Computed values

DFT-LDA run on TiTaV₂Ge₂ (space group P4mm, #99) finished: V/N = 14.5 Å3/atom
r²SCAN run on In₂Sc₃P₂N₃ (space group C2/m, #12) finished: V/N = 15.7 Å3/atom
SevenNet-0 (machine-learned potential) run on magnesium germanium nitride (MgGeN₂) (space group I4̄2d, #122) finished: V/N = 12.1 Å3/atom
GGA-PBEsol run on Ag2CdI4 (space group I-42m) finished: V/N = 36.1 Å3/atom
GGA-PBEsol run on HfZrBi (space group I4/mmm, #139) finished: V/N = 23.0 Å3/atom
SevenNet-0 (machine-learned potential) run on Al2Ga2Sb3As (space group P3m1) finished: V/N = 28.4 Å3/atom
SOGGA run on Pd₃HfSe₅ (space group R3, #146) finished: V/N = 18.6 Å3/atom
GGA-PBEsol run on Ag2GeS2Te (space group Cmc21) finished: V/N = 24.3 Å3/atom
AM05 run on K₂TlInCl₈ (space group I4̄, #82), at 2 GPa finished: V/N = 28.1 Å3/atom
mBEEF run on Pd3In (space group Pm-3m), +1% uniaxial strain along [001] finished: V/N = 15.8 Å3/atom
HSE run on Eu₂Pd₃ (space group Immm, #71) finished: V/N = 23.0 Å3/atom
r2SCAN+D3(BJ) run on InSeS2 (space group P1) finished: V/N = 26.0 Å3/atom